Computed values

Crystal; Case; Functional; Remark; Result
W-substituted SnO2 (P42/mnm, 3.12% of the Sn sublattice, dopant concentration 8.6×10²⁰ cm⁻³); periodic neutral impurities, r2SCAN lattice of the undoped host, spin-orbit coupling neglected; r2SCAN meta-GGA; not checked against measurements; "shift on doping of the lowest level into which the conduction band edge splits (majority spin) -0.273 eV; spectral weight of the lowest level into which the conduction band edge splits (majority spin) 8 %; shift on doping of the second-lowest level into which the conduction band edge splits (majority spin) 0.067 eV; spectral weight of the second-lowest level into which the conduction band edge splits (majority spin) 89 %"
Mg–Ti pair (neutral atoms, isolated); zero of energy at infinitely separated atoms, lowest electronic state obtained; scalar-relativistic LDA; not checked against measurements; "interaction energy (0.45 Å apart) 808.8 eV; interaction energy (0.5 Å apart) 590.5 eV; interaction energy (0.6 Å apart) 338.8 eV; interaction energy (0.7 Å apart) 213.0 eV; interaction energy (0.8 Å apart) 143.4 eV; interaction energy (0.9 Å apart) 98.60 eV"
a-HfO2 (6.7 OH/nm²); reaction O-H* + HfI4 → O-HfI3* + HI, in-plane cell area 1.19 nm², pressure of the gas 10 Pa; transition-state theory on ωB97M-V//r2SCAN+rVV10; "not checked against measurements; one patch of a glass that a learned potential made; with estimated vibrations"; "Arrhenius activation energy of desorption of the gaseous product (250 °C) 0.59 eV; log10 of the rate constant of desorption of the gaseous product in s⁻¹ (250 °C) 9.8"
dried amorphous SiO2, with strained, exposed Si and 1.4 free OH per nm²; "reaction [C6H5N]H* + MoCl5 → [C6H5N]MoCl4* + HCl at a full inhibitor layer of aniline (bound by aniline → C6H6N* + H*; 1.4 per nm²), 1.45 nm² cell"; HSE06-D3(BJ)//r2SCAN+rVV10; "not checked against measurements; its electronic state is in doubt; one patch of a glass that a learned potential made; the slab has a lower form"; "transition-state energy (relative to the separated reactants) 0.76 eV; activation barrier (from the adsorbed state) 1.85 eV"
organosilicate glass (SiCOH) with CH3/Si = 2/3 (Si27C18O45H54 model); reaction Si-O + HBr → Si-Br + H-O of one molecule with one Si-O bond, one bond chosen as representative, 1.61 Å long, coordination 4 O at the attacked Si and 2 Si at the leaving O, angle at that O 145°; r2SCAN+rVV10; the glass is a bond-switching model; "calculated gap of the cell at Γ (before the molecule comes) 6.12 eV; calculated gap of the cell at Γ (with the molecule beside it, before it reacts) 6.00 eV; calculated gap of the cell at Γ (at the transition state) 5.58 eV; calculated gap of the cell at Γ (in the product) 6.05 eV"
Ge(100) slab with H surface coverage of 1.6 atoms per square nanometre, built from the bare p(2×2) surface with buckled dimers; reaction 1/2 H2(g) → H(surface), 1.28 nm² supercell; rev-vdW-DF2//r2SCAN+rVV10; r2SCAN+rVV10 missed its lab check on metals; mean reaction energy (from zero up to this coverage) -0.41 eV
one Zr atom on free-standing monolayer 1H-MoS2 with one Mo vacancy; where it lands; r2SCAN+rVV10; -; "Bader charge of Zr 1.93 e; Hirshfeld moment of Zr 0.00 μB; net spin moment 0 μB; shortest Zr-S distance 2.52 Å; shortest Zr-Mo distance 3.23 Å"
Sn(NMe2)4 adsorbed on fluorinated β-Ga2O3(010), with 2.9 terminal F and 8.7 bridging F per nm²; not dissociated, surface concentration 0.73E14 cm-2; RPBE-D3//r2SCAN+rVV10; "not checked against measurements; the surface is metastable, as it has a lower form"; adsorption energy (negative if bound) -3.00 eV
single magnesium atom substituted into the aluminum lattice 2.4 Å beneath the (111) face; -; BEEF-vdW on rescaled rev-vdW-DF2 geometries; the same calculation in rev-vdW-DF2 missed its lab check on pure metals; "substitution energy (Mg taken from solid Mg, Al returned to solid Al) 0.17 eV; segregation energy (from the like site 4.7 Å deep, negative if this site is favored) 0.02 eV"
Hf0.5Zr0.5O2:Ni (Pca2₁, 6.25% cation-site substitution, 3.12% of O sites vacant for charge balance); fully relaxed, single Hf15Zr15Ni2O62 SQS; DFT-LDA; the gap is narrow, which makes responses unsure; "mean static permittivity (at fixed strain) 23.0; static permittivity along the long axis a (at fixed strain) 19.9; static permittivity along b (at fixed strain) 23.9; static permittivity along the polar axis c (at fixed strain) 25.2"
a-In–Ga–Zn–O with cation ratio In:Ga:Zn = 5:1:3; "O atom (bonded to 2 In and 1 Ga; 2.91 Å from the defect) at an O vacancy holding two H (charge 0; as two H on metals; the missing O was bonded to 3 In and 1 Zn; nearest metals In at 1.9 Å, In at 2.5 Å, In at 2.5 Å, Zn at 2.6 Å and In at 3.6 Å)"; HSE06 on r2SCAN geometries; "such values missed their lab check; a learned potential made the glass"; quadrupole coupling C_Q of ¹⁷O 5.44 MHz
amorphous Al2O3 with 7.2 OH per nm²; "reaction O-H* + MoO2Cl2 → O-MoO2Cl* + HCl at a full inhibitor layer of CF3COOH (bound by CF3COOH + OH* → C2O2F3* + H2O; 3.6 per nm²), less one molecule per cell,, 1.11 nm² cell, gas at 10 Pa"; transition-state theory on rev-vdW-DF2//r2SCAN+rVV10; "not checked against measurements; one patch of a glass that a learned potential made; the slab has a lower form; with estimated vibrations"; "log10 of the net rate per site in s⁻¹, ignoring competing reactions (250 °C) -0.9; log10 of the net rate per site in s⁻¹, ignoring competing reactions (400 °C) -1.0; log10 of the net rate per site in s⁻¹, ignoring competing reactions (550 °C) -1.1"